Formula & Space group & Case & Method & Remark & Result \\
\hline
single Mo adatom on Cu(111) with Al in a quarter of its top layer & - & - & r2SCAN+rVV10 & not checked against measurements; the added element's arrangement is assumed & hopping diffusion barrier in the easiest direction 0.174 eV \\
reaction Ir(cyclo[CCH2CH2CHCHCH2CH2CH])(MeCp)* → Ir(MeCp)* + cyclo[CCH2CH2CHCHCH2CH2CH]* on Ir(211) & - & - & r2SCAN+rVV10//rev-vdW-DF2 & the same calculation in rev-vdW-DF2 missed its lab check & activation barrier from the adsorbed reactant 0.05 eV \\
the gas-phase dissociative ionization e⁻ + Ir(OAc)2 → Ir(OAc)⁺ + OAc + 2 e⁻ & - & - & B2GP-PLYP-D3(BJ)//ωB97X-D3(BJ) & not checked against measurements & thermochemical threshold energy at 0 K 12.74 eV \\
NF3 adsorbed on amorphous SiO2 with 4.1 Si-CH3 per nm² & - & coverage 0.69 per nm², reacted: split into CH3NF2 (with CH3 from the surface, unbound) and F (on Si), 1 F-N bond opened & r2SCAN+rVV10 & not checked against measurements; one small patch, and a learned potential made the glass; other products may be lower & reactive adsorption energy from the gas (negative if exothermic) -3.46 eV \\
h-BN & P63/mmc & Cl on N's site & DD-RSH-CAM & a further charge may be stable & highest stable charge 2 e; lowest stable charge -2 e \\
the reaction CH3CH2OH* → CH2CH2OH* + H* on Mo(110) & - & - & rev-vdW-DF2 & - & C-H distance in the transition state (breaking bond) 1.54 Å; magnitude of the transition state's imaginary frequency (rigid slab) 1004 cm-1; net Bader charge on the adsorbate in the transition state -0.48 e; zero-point correction to the forward barrier -0.19 eV \\
amorphous HfO2 with 6.7 OH per nm² & - & reaction O-H* + HfCl4 → O-HfCl3* + HCl at a full inhibitor layer of 3-hexyne (bound by hexyne + H* → C6H11*; 2.5 per nm²), 1.19 nm² cell, gas at 10 Pa & transition-state theory on optB88-vdW//r2SCAN+rVV10 & not checked against measurements; includes a rearrangement of the surface; one patch of a glass that a learned potential made; with estimated vibrations & log10 of the net rate per site in s⁻¹, ignoring competing reactions (150 °C) 0.3; log10 of the net rate per site in s⁻¹, ignoring competing reactions (250 °C) 2.3; log10 of the net rate per site in s⁻¹, ignoring competing reactions (350 °C) 2.0 \\
OH⁻ + PdO fragmentation channel in DEA to gaseous PdO(OH) & - & - & ωB97M-V//ωB97X-D3(BJ) & not checked against measurements & thermochemical threshold energy at 0 K 0.82 eV \\
zinc-blende InSb & F-43m & H on Sb's site, in the growth that favours it most, with chemical potentials relative to the elements of -0.71 eV for H and -0.41 eV for Sb & r2SCAN+rVV10 with HSE06 band edges & an unsure finite-size correction; a lower state may be missing; not checked against measurements & formation energy with Fermi level at valence band top (charge +2) 2.53 eV; formation energy with Fermi level in mid gap 2.89 eV \\
polar orthorhombic Hf$_{0.5}$Zr$_{0.5}$O$_{2}$ (space group Pca2_1) with 6.25% of the cations replaced by Nb and 3.12% of the anions replaced by N & - & zero external stress, one special quasi-random Hf$_{15}$Zr$_{15}$Nb$_{2}$O$_{62}$N$_{2}$ cell, domain-wall-free switching with interchange of the spacer and polar layers & GGA-PBEsol & the same calculation in r2SCAN+rVV10 missed its lab check; another path to the same state is lower; real films switch at far lower fields & intrinsic coercive field from the path's steepest slope (forward) 14.1 MV/cm; intrinsic coercive field from the path's steepest slope (backward) 14.4 MV/cm \\
a shorted capacitor of monoclinic (P21/c) Hf0.5Zr0.5O2 (001) between Ti-ended TiN(111) electrodes & - & 8 cation planes thick, ordered alloy, clamped to the polar phase's lattice, twofold axis a along the polar phase's long axis, rock-salt TiN strained to fit the film, abrupt single-domain model & spin-polarized r2SCAN+rVV10 on geometries relaxed without spin & not checked against measurements; the reference film became distorted at an interface & energy relative to the same capacitor with a polar film 19 meV per formula unit \\
lithium–nickel neutral-atom pair in isolation & - & lowest-energy electronic solution found, vs. two non-interacting atoms & scalar-relativistic r2SCAN & not checked against measurements & interaction energy (1.3 Å apart) 2.809 eV; interaction energy (1.4 Å apart) 1.589 eV; interaction energy (1.5 Å apart) 0.511 eV; interaction energy (1.6 Å apart) -0.263 eV; interaction energy (1.8 Å apart) -1.207 eV \\
Nb replacing Ti at the 180° (110) DW in tetragonal-phase PbTiO$_{3}$ & - & a and b locked to those of SrTiO$_{3}$, defect with q = +1 at (0.5, 0.5, 0.5) (non-polar parent cell, fractional), A$_{wall}$ = 91 Å² per defect & HSE06 on r2SCAN+rVV10 geometries & not checked against measurements; may not be converged with the cell's length & barrier for the same area of wall without the defect 0.432 eV \\
gaseous CF3Cl & - & name: chlorotrifluoromethane & ωB97M-V without VV10//ωB97X-D3(BJ) & - & dipole moment 0.49 D; mean static electronic polarizability 4.74 Å³ \\
exit-channel complex of the gas-phase WOF$_{4}$ + Zn(C$_{2}$H$_{5}$)$_{2}$ → WO(C$_{2}$H$_{5}$)F$_{3}$ + Zn(C$_{2}$H$_{5}$)F ligand exchange & - & S = 0 & ωB97M-V//ωB97X-D3(BJ) & not checked against measurements & enthalpy at 298 K relative to the separated reactants -95.9 kJ/mol \\
AlH(N(CH$_{3}$)$_{2}$)2 on the Al/Ni-terminated NiAl(110) surface & - & - & detailed balance with unit sticking on optB88-vdW//rev-vdW-DF2 & the same calculation in rev-vdW-DF2 missed its lab check on binding energies & log10 of the desorption rate constant in s⁻¹ (200 °C) -7.8; log10 of the desorption rate constant in s⁻¹ (300 °C) -3.1; log10 of the desorption rate constant in s⁻¹ (400 °C) 0.2 \\
second intermediate in the aqueous cleavage of the Si-N bond of Si(NH2)(OH)2-N(SiH3)2 (a cluster model of silicon nitride) by acid hydrolysis with H3O⁺ & - & 3 further explicit waters, etchant at 1 mol/L, associative path; at this point: adduct & B3LYP-D4/C-PCM & - & Si-N distance (bond to the leaving group) 1.755 Å \\
amorphous In-Ga-Zn-O (In:Ga:Zn = 2:1:2) & - & O atom (bonded to 2 In and 1 Zn; 3.53 Å from the defect) at interstitial H (charge +1; as a hydroxyl; nearest metals In at 2.6 Å, Zn at 2.7 Å, In at 2.7 Å, In at 2.7 Å and In at 2.8 Å) & r²SCAN & not checked against measurements; a learned potential made the glass; without the cell's charged background, about 0.2 eV higher per unit of positive charge; with the core hole its sign may differ & initial-state O 1s binding-energy shift (relative to its element's mean in the defect-free film) -0.41 eV; initial-state O 1s binding-energy shift (relative to the same atom without the defect) 0.09 eV \\
zircon-type hafnium(IV) silicate & - & aluminum substitutional on silicon (AlSi) & r²SCAN & - & unpaired electrons (charge 0) 1; unpaired electrons (charge -1) 0.0 \\
the aqueous cleavage of the Si-H bond of SiH(SiH3)2-H (a cluster model of silicon) by OH⁻ & - & 3 further explicit waters, etchant at 1 mol/L, associative path & LC-ωPBE-D3(BJ)/SMD//B3LYP-D4 & this method missed its lab check & Gibbs energy barrier at 25 °C (largest rise from the reactants or any minimum reached first) 73.6 kJ/mol; log10 of the Eyring rate per bond in s⁻¹ (25 °C, 1 mol/L of etchant) -0.1 \\
dissociation of NHBr$_{2}$ into NBr$_{2}$ and H in the gas phase & - & - & ωB97M-V//ωB97X-D3(BJ) & not checked against measurements & bond dissociation energy at 0 K 3.53 eV \\
α-PbO$_{2}$-structured TiO$_{2}$ with 2 Zr replacing Ti for every 8 formula units & - & one quasi-random cell, stress-free, space group Pc & r2SCAN+rVV10 & not checked against measurements; the α-PbO2-type cell's phonons weren't tested & shortest lattice constant 4.687 Å; middle lattice constant 4.940 Å; longest lattice constant 5.525 Å; volume per formula unit 31.98 Å³; largest displacement from an ideal site 0.22 Å \\
wurtzite GaN with Zn on 16.7% of the cation sites and Sn on 16.7% of the cation sites & - & stress-free, one quasi-random Ga32Zn8Sn8N48 cell & r2SCAN+rVV10 & - & volume per cation site 23.99 Å³; c/a ratio 1.625; mean internal parameter u 0.3772 \\
Mn on W's site in free-standing monolayer 2H-WS2 & - & - & r2SCAN+rVV10 + SOC & such values missed their lab check & transition level above valence band (+1/0) 0.26 eV; transition level below conduction band (+1/0) 1.45 eV; transition level relative to the vacuum level (+1/0) -5.46 eV; transition level above valence band (0/-1) 1.28 eV; transition level below conduction band (0/-1) 0.44 eV; transition level relative to the vacuum level (0/-1) -4.45 eV \\